| Crystal | Symmetry | Case | Method | Result |
|---|---|---|---|---|
| orthorhombic MoInZnO4 | Imma, No. 74 | - | r2SCAN+U | average Bader charge of Zn 1.34 e; average Bader charge of In 1.93 e; average Bader charge of Mo 1.91 e; average Bader charge of O -1.30 e |
| hexagonal Ga3AuSr2 | P-6m2, No. 187 | - | r²SCAN | site-projected magnetic moment of Sr 0.04 μB; site-projected magnetic moment of Au 0.03 μB |
| tetragonal Mg5YBa4 | P4/mmm, No. 123 | - | r²SCAN | average Bader charge of Ba 0.88 e; average Bader charge of Y 0.89 e; average Bader charge of Mg -0.88 e |
| orthorhombic Ir5La2P3 | Ibam, No. 72 | - | r²SCAN | Vzz at the La nucleus 8.18 ×10²¹ V/m²; La-site field-gradient asymmetry parameter 0.43; magnitude of the La quadrupole coupling constant 40.7 MHz; max. NQR freq. (La) 8.56 MHz |
| monoclinic PdHf2Sb | P2_1/m, No. 11 | - | r²SCAN | volume-normalized absorption cross section of a small nanosphere in water (400–700 nm) 13 μm²/μm³; volume-normalized absorption cross section of a small nanosphere in water (700–1350 nm) 7.4 μm²/μm³ |
| orthorhombic GaNi9Y2 | Cmmm, No. 65 | - | r²SCAN | magnetisation μ0M 0.14 T; spin polarisation P(EF) -46 % |
| monoclinic VAgTlI6 | C2, No. 5 | - | r2SCAN+U+rVV10 | volume 37.7 Å3/atom |
| V5Mo4Au | P4/mmm | - | r²SCAN | average volume of vanadium atoms by Bader partitioning 10.8 Å^3; average volume of molybdenum atoms by Bader partitioning 17.9 Å^3; average volume of gold atoms by Bader partitioning 21.1 Å^3 |
| tetragonal Ir4MgCa2P3 | P-4m2, No. 115 | - | r²SCAN | 450 nm reflectance 50 %; 550 nm reflectance 51 %; 633 nm reflectance 52 %; 650 nm reflectance 53 % |
| tetragonal SnPd9Ti2 | P4/mmm, No. 123 | - | r²SCAN | Ti 3d partial density of states at the Fermi level per eV per Ti atom 0.21; Pd 4d partial density of states at the Fermi level per eV per Pd atom 0.058; Sn 5s partial density of states at the Fermi level per eV per Sn atom 0.020; Sn 5p partial density of states at the Fermi level per eV per Sn atom 0.34 |
| C10H10N2 | Fdd2 | - | r2SCAN+rVV10 | E_f -0.04 eV atom⁻¹ |
| monoclinic PbAg2Cl6 | C2/c, No. 15 | - | r2SCAN+rVV10 | Ag 4d orbital occupancy per atom 9.5; Ag 4d-band center vs. EF (occupied states) -3.60 eV; Pb 6s orbital occupancy per atom 2.0; Pb 6s-band center vs. EF (occupied states) -6.57 eV; Pb 6p orbital occupancy per atom 1.2; Cl 3p orbital occupancy per atom 5.4 |
| monoclinic PaK2RbI8 | P2/m, No. 10 | - | r2SCAN+rVV10 | average volume of rubidium atoms by Bader partitioning 31.6 Å^3; average volume of potassium atoms by Bader partitioning 23.2 Å^3; average volume of protactinium atoms by Bader partitioning 20.9 Å^3; average volume of iodine atoms by Bader partitioning 56.2 Å^3 |
| orthorhombic Al3Ir2NiTi2Zr | Amm2, No. 38 | - | r²SCAN | magnitude of the Ti quadrupole coupling constant 22.1 MHz; max. NQR freq. (Ti) 4.68 MHz; Vzz at the Ni nucleus 2.49 ×10²¹ V/m²; Ni-site field-gradient asymmetry parameter 0.09; magnitude of the Ni quadrupole coupling constant 9.75 MHz; max. NQR freq. (Ni) 4.88 MHz |
| orthorhombic BiIn2Te | Cmcm, No. 63 | - | r2SCAN+rVV10 | lightness (L*) 81; a* -3; b* 3; C* value in CIELAB color space 5 |
| orthorhombic AlHf2B2 | Cmmm, No. 65 | - | r²SCAN | K0 175 GPa |
| monoclinic ZnBaB2O5 | C2, No. 5 | - | r²SCAN | band gap pressure coefficient 62.3 meV/GPa; computed slope of Eg versus the natural logarithm of volume -3.42 eV; computed volume deformation potential of the minimum direct band gap -3.52 eV; inverse volume compressibility 54.9 GPa |
| cubic ordered Hg0.25Cd0.75S | P-43m, No. 215 | - | r2SCAN+rVV10 | K0 63 GPa |
| cubic MgRbCs2F6 | Fm-3m, No. 225 | - | r²SCAN | formation energy relative to the convex hull 67 meV atom⁻¹; energy of cohesion 3.81 eV atom⁻¹; volumetric mass density 4.07 g/cm3 |
| orthorhombic MnLiH3 | Pmmn, No. 59 | - | r²SCAN | site-projected magnetic moment of Mn 2.50 μB |
| orthorhombic ordered Hf0.5Ti0.5Rh | Cmcm, No. 63 | - | r²SCAN | computed band gap Eg 0.00 eV |
| tetragonal Pt5Pd2Ni | I4/mmm, No. 139 | - | HSE06 | computed band gap Eg 0.00 eV |
| orthorhombic Sn4Ag4Ce3 | Immm, No. 71 | tin-119 Mössbauer spectra | r²SCAN | average isomer shift relative to CaSnO3 or SnO2 1.80 mm/s |
| tetragonal CuIr2La5 | I4/mcm, No. 140 | - | r²SCAN | magnetisation μ0M 0.054 T; spin polarisation P(EF) 12 % |